Calculations on a surface Ru atom (bonded to 9 Ru, and to Hf of the adsorbate; 0.1 Å below the adsorbate-free surface's top heavy atom) beside intact adsorbed Hf(OtBu)4 on clean (0001) surface of ruthenium (surface concentration Γ = 0.63 nm⁻²) with PBEsol ΔSCF on r2SCAN+rVV10 geometries (remark: its lab check passed, but had no case like this) yield a Ru 3d5/2 binding energy (referenced to the Fermi level, calibrated to one measured line) of 279.52 eV and a ruthenium 3d5/2 core-electron binding energy shift (ΔCEBE) from the same level in the substrate of -0.47 eV.